| Compound | Symmetry | Case | Functional | Remark | Highest stable charge state [e] |
|---|---|---|---|---|---|
| InAlP2 | P-4m2 | Sn on Al's site | HSE06 hybrid DFT | a lower state may be missing; a further charge may be stable; this method missed its lab check | 1 |